NaLaHfO4 (P4/nmm), on the lattice of NaLaTiO4
functional: r2SCAN
average nearest-neighbor distance ⟨dNN⟩: 2.050 Å
mean distance d_avg of the 5 nearest atoms from the Hf site: 1.957 Å

orthorhombic Cu₂SnSSe₂ (Cmc2₁)
functional: LDA
remark: doubtful: it includes the strain energy of another functional's geometry
ΔHf: -0.29 eV atom⁻¹